[DFT-PBEsol] (1 0 0)-oriented BaAu2BiSb surface (P4/nmm), 4.9 Å film: surface energy γ = 0.56 J/m^2
[DFT (LDA)] (11-20)-oriented BaNi3 surface (R-3m), 8.1 Å film (remark: doubtful: it includes the strain energy of another functional's geometry): surface energy γ = 1.80 J/m^2
[DFT (LDA)] (1 0 0)-oriented SrCoSi surface (P4/nmm), 5.8 Å film (remark: doubtful: it includes the strain energy of another functional's geometry): surface energy γ = 1.20 J/m^2
[HSEsol] (1 1 0)-oriented IrGaGe2 surface (Cmcm), 10.7 Å film (remark: doubtful: it includes the strain energy of another functional's geometry): surface energy γ = 1.45 J/m^2
[MACE-MPA-0 (machine-learned potential)] UHg2 (P6/mmm), (10-11) surface, 9.8 Å film: surface energy γ = 0.55 J/m^2
[DFT-r2SCAN] (1 1 0)-oriented Ti4TaRu3Al2 surface (P4mm), 4.3 Å film: surface energy γ = 2.08 J/m^2
[r²SCAN+D3(BJ)] (10-10)-oriented MgSc3In2 surface (P-3m1), 4.3 Å film: surface energy γ = 1.46 J/m^2
[DFT-HSE06] ZrTi2V2N5 (I4/mmm), (110) surface, 6.4 Å film (remark: doubtful: it includes the strain energy of another functional's geometry): surface energy γ = 0.48 J/m^2